{"formula": "the reaction Ir(acac)(CO)2(g) + 1/2 CH3OH(g) → Ir(s) + Hacac(g) + 1/2 HCHO(g) + 2 CO(g)", "case": "Hacac: acetylacetone (enol), acac: acetylacetonate", "xc": "optB88-vdW//rev-vdW-DF2", "remark": "this method missed its lab check, putting depositions too far uphill", "reaction energy (electronic) [eV]": 1.73, "thermodynamic driving force as ΔG of reaction at 200 °C, each gas at 1 bar [eV]": 0.12, "thermodynamic driving force as ΔG of reaction at 300 °C, each gas at 1 bar [eV]": -0.18, "thermodynamic driving force as ΔG of reaction at 400 °C, each gas at 1 bar [eV]": -0.47}
{"formula": "reaction MoCl4(g) + 2 SiH3Cl(g) → MoSi2(s) + 6 HCl(g)", "xc": "optB88-vdW//rev-vdW-DF2", "remark": "this method missed its lab check, putting depositions too far uphill", "reaction energy (electronic) [eV]": 1.00, "thermodynamic driving force as ΔG of reaction at 200 °C, each gas at 1 bar [eV]": -0.59, "thermodynamic driving force as ΔG of reaction at 300 °C, each gas at 1 bar [eV]": -0.90, "thermodynamic driving force as ΔG of reaction at 400 °C, each gas at 1 bar [eV]": -1.22}